We ran HSE06 on Cr replacing Al (Cr_Al) in Al7BN8 [Cm, monoclinic] (alloy with ordered site occupancy, 4b crystallographic site with 4 adjacent nitrogen atoms, 1.90 Å away on average) (remark: less sure for a partly filled d or f shell; the host's gap may be too narrow; this method missed its lab check) and found that its transition level above valence band (-1/-2) is 4.48 eV and its transition level below conduction band (-1/-2) is 0.57 eV. We ran r2SCAN with HSE06 band edges on a Pt interstitial defect (Pt_i) in CaF2 [Fm-3m, cubic] (remark: a lower state may be missing; the guest may have taken a host atom's site; spin-orbit coupling matters here, and is left out; less sure for a partly filled d or f shell; an unsure finite-size correction; the carriers may be the host's own; a charge may not be stable; the host's gap may be too narrow) and found that its transition level above valence band (+4/+3) is 1.81 eV and its transition level below conduction band (+4/+3) is 7.63 eV. When interstitial oxygen in amorphous indium zinc oxide (In:Zn = 1:3) (at a site where it relaxes in charge state 0 to a peroxide ion, with O–Zn bonds of 1.98, 2.04 and 2.42 Å on one O and 1.98 and 2.04 Å on the other) is calculated with r²SCAN (remark: a learned potential made the glass; not checked against measurements, and a related check on crystals missed; one site in one model; includes a lasting rearrangement of the glass), the transition level above valence band (0/-2) is 0.53 eV. When Zn replacing Ga complexed with a Li interstitial defect (Zn_Ga–Li_i) in monoclinic Ga2O3 (global-minimum configuration found for each charge state) is calculated with DD-r2SCAN (remark: its two charges lie on unlike sites or axes; not checked against measurements), the transition level above valence band (+1/0) is 1.17 eV, the pressure coefficient of the transition level's height above the valence band (+1/0) is -3 meV/GPa and the pressure coefficient of the transition level's depth below the conduction band (+1/0) is 48 meV/GPa. When Pd replacing B (Pd_B) in BN [F-43m, cubic] is calculated with r2SCAN with HSE06 band edges (remark: less sure for a partly filled d or f shell; an unsure finite-size correction; the host's gap may be too narrow), the transition level above valence band (+2/+1) is 0.72 eV and the transition level below conduction band (+2/+1) is 5.07 eV. When a Na interstitial defect (Na_i) in ordered Mg0.5Zn0.5Se [P-4m2, tetragonal] (ordered alloy) is calculated with r2SCAN+rVV10 with HSE06 band edges + a hydrogenic model with r2SCAN's band mass (remark: a lower state may be missing; the host's gap may be too narrow), the transition level above valence band (+1/0) is 2.90 eV and the transition level below conduction band (+1/0) is 0.04 eV. We ran dielectric-dependent range-separated hybrid r2SCAN on an adatom of Zr on free-standing monolayer ZrNCl (β) (remark: depends on the cell's size; the same atoms are lower as another defect; such values missed their lab check) and found that its transition level above valence band (+2/+1) is 2.42 eV, its transition level below conduction band (+2/+1) is 1.46 eV and its transition level relative to the vacuum level (+2/+1) is -5.55 eV. We ran DD-r2SCAN on Sb replacing Sn complexed with a Sn-site vacancy (Sb_Sn–V_Sn) in rutile SnO2 (global-minimum configuration found for each charge state) (remark: not checked against measurements) and found that its transition level above valence band (-2/-3) is 2.84 eV, its pressure coefficient of the transition level's height above the valence band (-2/-3) is 8 meV/GPa and its pressure coefficient of the transition level's depth below the conduction band (-2/-3) is 46 meV/GPa. When Li replacing Si (Li_Si) in Si2CN4 [Aea2, orthorhombic] is calculated with HSE06 (remark: the host's gap may be too narrow), the transition level above valence band (-1/-3) is 2.56 eV and the transition level below conduction band (-1/-3) is 3.22 eV. When Os replacing Cd (Os_Cd) in zinc-blende CdTe (overall spin moment 1 μB when the defect charge is +1, 2 μB when it is 0) is calculated with HSE06 (remark: the spin is unsure), the transition level above valence band (+1/0) is 0.89 eV and the transition level below conduction band (+1/0) is 0.63 eV. We ran r²SCAN on F replacing O complexed with Ti replacing Mg (F_O–Ti_Mg) in B1 MgO (global-minimum configuration found for each charge state) (remark: not checked against measurements) and found that its transition level above valence band (+1/0) is 5.32 eV, its pressure coefficient of the transition level's height above the valence band (+1/0) is 18 meV/GPa and its pressure coefficient of the transition level's depth below the conduction band (+1/0) is 43 meV/GPa. We ran rev-vdW-DF2 on Co on Mo's site beside a vacancy of Se in free-standing monolayer 2H-MoSe2 (remark: such values missed their lab check) and found that its transition level above valence band (-1/-2) is 1.69 eV, its transition level below conduction band (-1/-2) is -0.20 eV and its transition level relative to the vacuum level (-1/-2) is -3.84 eV. We ran HSE06 on a C interstitial defect (C_i) in ordered ZnSe0.25S0.75 [P-43m, cubic] (ordered alloy) (remark: a lower state may be missing; a charge may not be stable; the host's gap may be too narrow; this method missed its lab check) and found that its transition level above valence band (+3/+2) is 0.29 eV, its transition level below conduction band (+3/+2) is 2.75 eV, its transition level above valence band (+2/+1) is 0.46 eV and its transition level below conduction band (+2/+1) is 2.57 eV. We ran HSE06 on Co replacing Al (Co_Al) in ordered Ga0.75Al0.25P [P-43m, cubic] (ordered alloy) (remark: less sure for a partly filled d or f shell; this method missed its lab check) and found that its transition level above valence band (0/-1) is 0.30 eV and its transition level below conduction band (0/-1) is 1.99 eV. When Ta replacing Al (Ta_Al) in ordered AlSb0.125As0.875 [F-43m, cubic] (ordered alloy, 16e site, 4 As neighbours at a mean 2.48 Å) is calculated with r2SCAN with HSE06 band edges (remark: spin-orbit coupling matters here, and is left out; less sure for a partly filled d or f shell), the transition level above valence band (+2/+1) is 0.30 eV, the transition level below conduction band (+2/+1) is 1.35 eV, the transition level above valence band (+1/0) is 0.77 eV and the transition level below conduction band (+1/0) is 0.89 eV. We ran HSE06 on Mg replacing In complexed with N replacing O (Mg_In–N_O) in bixbyite In2O3 (global-minimum configuration found for each charge state) (remark: the pair may not be bound; its two charges lie on unlike sites or axes; not checked against measurements) and found that its transition level above valence band (+1/-1) is 2.35 eV, its pressure coefficient of the transition level's height above the valence band (+1/-1) is -1 meV/GPa and its pressure coefficient of the transition level's depth below the conduction band (+1/-1) is 39 meV/GPa. We ran DD-RSH-CAM on Ta replacing Al (Ta_Al) in ordered In0.25Al0.75P [P-43m, cubic] (ordered alloy) (remark: spin-orbit coupling matters here, and is left out; less sure for a partly filled d or f shell; a charge may not be stable) and found that its transition level above valence band (0/-1) is 2.49 eV and its transition level below conduction band (0/-1) is 0.06 eV. We ran r²SCAN on a substitutional Au atom complexed with a substitutional Sn atom (Au_Si–Sn_Si) in c-Si (overall spin moment 2 μB when the defect charge is +1, 1 μB when it is 0) (remark: the spin is unsure; this method missed its lab check) and found that its transition level above valence band (+1/0) is 0.17 eV and its transition level below conduction band (+1/0) is 0.60 eV. When Re replacing Zr (Re_Zr) in ordered Hf0.5Zr0.5O2 [P21, monoclinic] (ordered alloy) is calculated with r2SCAN with HSE06 band edges (remark: spin-orbit coupling matters here, and is left out; less sure for a partly filled d or f shell; a charge may not be stable; the host's gap may be too narrow), the transition level above valence band (-1/-2) is 4.64 eV, the transition level below conduction band (-1/-2) is 1.06 eV, the transition level above valence band (-2/-3) is 4.73 eV and the transition level below conduction band (-2/-3) is 0.97 eV. When Nb on Ga's site in zinc-blende GaP [F-43m] (net spin 2 μB at charge 0 and 1 μB at charge -1) is calculated with HISS (remark: the spin is unsure; this method missed its lab check), the transition level above valence band (0/-1) is 2.49 eV and the transition level below conduction band (0/-1) is 0.05 eV. When Cl replacing S (Cl_S) in 2H-WS2 [P63/mmc, hexagonal] (overall spin moment 0 μB when the defect charge is +1, 1 μB when it is 0) is calculated with DD-r2SCAN, the transition level above valence band (+1/0) is 1.08 eV and the transition level below conduction band (+1/0) is 0.43 eV. When Mn replacing Ga complexed with a N-site vacancy (Mn_Ga–V_N) in hexagonal GaN (overall spin moment 3 μB when the defect charge is +2, 4 μB when it is +1) is calculated with DD-r2SCAN, the transition level above valence band (+2/+1) is 0.78 eV and the transition level below conduction band (+2/+1) is 2.91 eV. We ran DD-r2SCAN on Al replacing Si complexed with Mg replacing Si (Al_Si–Mg_Si) in beta-Si3N4 [P63/m, hexagonal] (global-minimum configuration found for each charge state) (remark: not checked against measurements) and found that its transition level above valence band (0/-1) is 1.09 eV, its pressure coefficient of the transition level's height above the valence band (0/-1) is -1 meV/GPa and its pressure coefficient of the transition level's depth below the conduction band (0/-1) is 15 meV/GPa. When Hf on In's site next to a vacancy of Ga in InGaZnO4 [P2/m] (with its cations ordered, on the In site with 6 O neighbours at a mean 2.19 Å, net spin 0 μB at charge +2 and 1 μB at charge +1, in a metastable form at charge +2 and +1) is calculated with DD-r2SCAN (remark: the same atoms are lower as another defect; the spin is unsure; may be a broken-symmetry spin state), the transition level above valence band (+2/+1) is 1.34 eV and the transition level below conduction band (+2/+1) is 2.74 eV. When C replacing Si complexed with a F interstitial defect (C_Si–F_i) in α-quartz SiO2 (overall spin moment 1 μB when the defect charge is -2, 0 μB when it is -3) is calculated with DD-r2SCAN (remark: it has rearranged away from the named sites; the pair isn't bound at some charges; an unsure charge correction), the transition level above valence band (-2/-3) is 9.24 eV and the transition level below conduction band (-2/-3) is 1.34 eV. When Ba replacing Mg (Ba_Mg) in rutile MgF2 [P42/mnm, tetragonal] is calculated with HSE06 (remark: the host's gap may be too narrow), the transition level above valence band (+1/0) is 0.32 eV and the transition level below conduction band (+1/0) is 9.15 eV. When Sc on Ta's site in ferroelectric LiTaO3 [R3c] is calculated with HSE06 (remark: less sure for a partly filled d or f shell; a charge may not be stable; the host's gap is unsure), the transition level above valence band (+4/+3) is 0.11 eV and the transition level below conduction band (+4/+3) is 5.31 eV. When Y replacing Ge (Y_Ge) in hexagonal GeO2 (overall spin moment 1 μB when the defect charge is +2, 2 μB when it is +1) is calculated with DD-r2SCAN (remark: it has rearranged away from the named sites; the same atoms are lower as another defect; the spin is unsure; may be a broken-symmetry spin state), the transition level above valence band (+2/+1) is 1.84 eV and the transition level below conduction band (+2/+1) is 5.98 eV. When freestanding 1T-ZrSe2 monolayer with one Pt adatom is calculated with r2SCAN+rVV10 + SOC (remark: such values missed their lab check), the transition level above valence band (0/-1) is 0.74 eV, the transition level below conduction band (0/-1) is -0.05 eV and the transition level relative to the vacuum level (0/-1) is -5.09 eV. We ran DD-RSH-CAM on Sc replacing Zn (Sc_Zn) in ordered Mg0.25Zn0.75Se [P-43m, cubic] (ordered alloy) (remark: less sure for a partly filled d or f shell; this method missed its lab check) and found that its transition level above valence band (+1/0) is 3.07 eV and its transition level below conduction band (+1/0) is 0.30 eV. We ran r2SCAN with HSE06 band edges on Au replacing Sr (Au_Sr) in cubic SrTiO3 [Pm-3m, cubic] (remark: spin-orbit coupling matters here, and is left out; less sure for a partly filled d or f shell; the host's gap is unsure; this method missed its lab check) and found that its transition level above valence band (+3/+2) is 0.41 eV, its transition level below conduction band (+3/+2) is 2.92 eV, its transition level above valence band (+2/+1) is 0.77 eV, its transition level below conduction band (+2/+1) is 2.56 eV, its transition level above valence band (+1/-1) is 1.59 eV and its transition level below conduction band (+1/-1) is 1.74 eV. We ran G0W0@r2SCAN + r2SCAN+rVV10 relaxation energies on Ir replacing Al (Ir_Al) in ordered In0.75Al0.25As [P-43m, cubic] (ordered alloy) (remark: spin-orbit coupling matters here, and is left out; less sure for a partly filled d or f shell; not converged with the cell's size; not checked against measurements) and found that its transition level above valence band (+2/+1) is 0.36 eV.